Q: What does PBEsol give for Ti3MoN2 (Imma)?
A: The heat of formation is -1.22 eV/atom.

Task: estimate the SOGGA11 result for InClBr2 (P1) (remark: doubtful: it includes the strain energy of another functional's geometry).
Answer: heat of formation -0.81 eV/atom